According to HSE06, a Ca substitutional on Ga next to a Mn substitutional on Ga (Ca_{Ga}–Mn_{Ga}) in wurtzite gallium nitride (P6_3mc, hexagonal) (charge -1, spin 2, about Cs symmetry, nucleus: Ga with 4 N at 1.91 to 1.97 Å, 3.22 Å from the atom with the most spin, mean of 2 alike) (remark: the isotropic part lacks core polarization) has an isotropic ⁶⁹Ga hyperfine coupling a of 24.6 MHz and an axial ⁶⁹Ga hyperfine coupling b (A∥ = a + 2b) of 1.58 MHz. According to r2SCAN on HSE06 geometries, Be on Ga's site next to Zr on Ga's site in β-Ga2O3 (C2/m) (charge +1, spin 1/2, on the Ga site with 4 O at a mean 1.84 Å and the Ga site with 6 O at a mean 2.00 Å, about C1 symmetry, nucleus: Ga with 4 O at 1.83 to 1.88 Å, 3.35 Å from the atom with the most spin) (remark: the isotropic part lacks core polarization; in a test radical the isotropic part was over 25% off the all-electron value) has an isotropic ⁶⁹Ga hyperfine coupling a of -7.29 MHz and an axial ⁶⁹Ga hyperfine coupling b (A∥ = a + 2b) of 0.38 MHz. At the r2SCAN on HSE06 geometries level, a Ga-site vacancy next to interstitial H (V_{Ga}–H_{i}) in zinc-blende gallium phosphide (F-43m, cubic) (charge -1, spin 1/2, about Cs symmetry, nucleus: Ga with 4 P at 2.35 to 2.38 Å, 2.35 Å from the atom with the most spin) (remark: the isotropic part lacks core polarization; in a test radical the isotropic part was over 25% off the all-electron value) shows an isotropic ⁶⁹Ga hyperfine coupling a of -46.0 MHz and an axial ⁶⁹Ga hyperfine coupling b (A∥ = a + 2b) of -1.49 MHz.